MnPd$_5$In$_4$ (space group P4/mmm) / r²SCAN / hyperbolic window width: 0.00 eV / ⟨ε$_2$^inter⟩ (800–2500 nm): 20
Sc$_3$Ga$_2$Al (space group P4/mmm) / r²SCAN / hyperbolic window width: 0.00 eV / ⟨ε$_2$^inter⟩ (800–2500 nm): 26
La$_2$GaSi$_3$ (space group Pmm2) / r²SCAN / hyperbolic window width: 0.00 eV / ⟨ε$_2$^inter⟩ (800–2500 nm): 38
NbV$_4$Mo$_3$ (space group Pmmm) / r²SCAN / hyperbolic window width: 0.00 eV / ⟨ε$_2$^inter⟩ (800–2500 nm): 35
CaAlB$_{14}$ (space group Imma) / r²SCAN / hyperbolic window width: 0.26 eV / ⟨ε$_2$^inter⟩ (800–2500 nm): 7.5
Mg$_2$Pd$_2$Zn (space group Immm) / r²SCAN / hyperbolic window width: 0.00 eV / ⟨ε$_2$^inter⟩ (800–2500 nm): 20
La$_2$Pt$_4$Zn$_3$Ge (space group P$\bar{4}$m2) / r²SCAN / hyperbolic window width: 0.00 eV / ⟨ε$_2$^inter⟩ (800–2500 nm): 34
LaRhZn$_3$ (space group P2$_1$/m) / r²SCAN / hyperbolic window width: 0.00 eV / ⟨ε$_2$^inter⟩ (800–2500 nm): 37
RhCuZn$_4$ (space group Cmcm) / r²SCAN / hyperbolic window width: 0.00 eV / ⟨ε$_2$^inter⟩ (800–2500 nm): 40
YCu$_2$F$_8$ (space group I422) / r²SCAN / hyperbolic window width: 0.34 eV / ⟨ε$_2$^inter⟩ (800–2500 nm): 0.14
MgNi$_3$P$_2$ (space group C2/m) / r²SCAN / hyperbolic window width: 0.00 eV / ⟨ε$_2$^inter⟩ (800–2500 nm): 32
MgPdZn$_6$ (space group C2/m) / r²SCAN / hyperbolic window width: 0.00 eV / ⟨ε$_2$^inter⟩ (800–2500 nm): 44
Ca$_3$Ga$_3$Al$_2$ (space group Cmcm) / r²SCAN / hyperbolic window width: 0.00 eV / ⟨ε$_2$^inter⟩ (800–2500 nm): 27
CaScB12 (space group P4/mmm) / r²SCAN / hyperbolic window width: 0.46 eV / ⟨ε$_2$^inter⟩ (800–2500 nm): 3.7
HfZrBi$_4$ (space group P2/m) / r2SCAN+rVV10 / hyperbolic window width: 0.30 eV / ⟨ε$_2$^inter⟩ (800–2500 nm): 19
Cu$_4$AuAl (space group C2/m) / r²SCAN / hyperbolic window width: 0.00 eV / ⟨ε$_2$^inter⟩ (800–2500 nm): 22
La$_3$Y$_4$Ag (space group P4/mmm) / r²SCAN / hyperbolic window width: 0.00 eV / ⟨ε$_2$^inter⟩ (800–2500 nm): 35
Ca$_2$Ga$_3$ (space group Fdd2) / r²SCAN / hyperbolic window width: 0.00 eV / ⟨ε$_2$^inter⟩ (800–2500 nm): 40
SrRh$_2$Si (space group P6$_3$/mmc) / r²SCAN / hyperbolic window width: 0.00 eV / ⟨ε$_2$^inter⟩ (800–2500 nm): 34
YbHfRh$_2$ (space group P4/mmm) / r²SCAN / hyperbolic window width: 0.00 eV / ⟨ε$_2$^inter⟩ (800–2500 nm): 40
ScZr$_2$Cu (space group I4/mmm) / r²SCAN / hyperbolic window width: 0.00 eV / ⟨ε$_2$^inter⟩ (800–2500 nm): 52
Sr$_2$MgRh$_2$ (space group Immm) / r²SCAN / hyperbolic window width: 0.00 eV / ⟨ε$_2$^inter⟩ (800–2500 nm): 16
Sc$_7$Au$_2$Te$_2$ (space group Imm2) / r²SCAN / hyperbolic window width: 0.00 eV / ⟨ε$_2$^inter⟩ (800–2500 nm): 25
AuBi$_2$Se (space group R$\bar{3}$m) / r2SCAN+rVV10 / hyperbolic window width: 0.00 eV / ⟨ε$_2$^inter⟩ (800–2500 nm): 38
La$_2$MgAl$_3$ (space group R$\bar{3}$m) / r²SCAN / hyperbolic window width: 0.00 eV / ⟨ε$_2$^inter⟩ (800–2500 nm): 46
CaLaMg2Au4 (space group P4/mmm) / r²SCAN / hyperbolic window width: 0.00 eV / ⟨ε$_2$^inter⟩ (800–2500 nm): 32
SrScPt (space group P4/nmm) / r²SCAN / hyperbolic window width: 0.00 eV / ⟨ε$_2$^inter⟩ (800–2500 nm): 21
Ni$_2$CuZn$_8$ (space group C2/m) / r²SCAN / hyperbolic window width: 0.00 eV / ⟨ε$_2$^inter⟩ (800–2500 nm): 32
RhCu$_2$Zn$_5$ (space group I4/mmm) / r²SCAN / hyperbolic window width: 0.00 eV / ⟨ε$_2$^inter⟩ (800–2500 nm): 36
Cs$_3$Sr(BO$_3$)$_2$ (space group P$\bar{3}$m1) / r²SCAN / hyperbolic window width: 0.00 eV / ⟨ε$_2$^inter⟩ (800–2500 nm): 1.5
V$_7$Ga$_3$H$_2$ (space group Cmmm) / r²SCAN / hyperbolic window width: 0.00 eV / ⟨ε$_2$^inter⟩ (800–2500 nm): 48
Pd$_4$SbP (space group Cmc2$_1$) / r²SCAN / hyperbolic window width: 0.00 eV / ⟨ε$_2$^inter⟩ (800–2500 nm): 38